We ran r2SCAN on LiGd (space group P4/nmm) and found that its mean energy of a set of vacancies is 1.05 eV. We ran r2SCAN on hexagonal PuAl3 and found that its mean energy of a set of vacancies is 1.66 eV. We ran r2SCAN on LaPd6Sb4 (space group P-6m2) and found that its mean energy of a set of vacancies is 0.57 eV. We ran r2SCAN on ThIrSn (space group P-62m) and found that its mean energy of a set of vacancies is 1.60 eV. When Mn4Co3 (space group R-3) is calculated with r2SCAN, the mean energy of a set of vacancies is 2.49 eV. When Sc4AgIn3 (space group P4/mmm) is calculated with r2SCAN, the mean energy of a set of vacancies is 1.16 eV. When YIr2Si2 (space group I4/mmm) is calculated with r2SCAN, the mean energy of a set of vacancies is 1.96 eV. We ran r2SCAN on Co3Os (space group Fm-3m) and found that its mean energy of a set of vacancies is 1.43 eV. We ran r2SCAN on Co2Al3 (space group I4/mmm) and found that its mean energy of a set of vacancies is 1.25 eV. We ran r2SCAN on Dy3Ni3Cu (space group Cmcm) and found that its mean energy of a set of vacancies is 1.51 eV. We ran r2SCAN on YZr2Sn (space group Cmcm) and found that its mean energy of a set of vacancies is 2.60 eV. When ordered Fe3Ge0.5Si0.5 (space group P4/mmm) is calculated with r2SCAN, the mean energy of a set of vacancies is 0.74 eV. We ran r2SCAN on La3Cu4 (space group Cmcm) and found that its mean energy of a set of vacancies is 0.87 eV. When MnCo3Ge2 (space group P-3m1) is calculated with r2SCAN, the mean energy of a set of vacancies is 0.62 eV. We ran r2SCAN on Sc3Ni6Ge2 (space group Im-3m) and found that its mean energy of a set of vacancies is 1.66 eV. We ran r2SCAN on Pd8Sb3 (space group R-3c) and found that its mean energy of a set of vacancies is 0.80 eV. When Ni4ZnGa3 (space group R3) is calculated with r2SCAN, the mean energy of a set of vacancies is 1.05 eV.